DFT results

Within r2SCAN+rVV10, the Co_Mo defect in 2H-molybdenum(IV) selenide (1 in 8) is found to have a net magnetic moment of the simulation cell (spin only) of 3 μB and a maximum atom-resolved spin moment of 1.847 μB.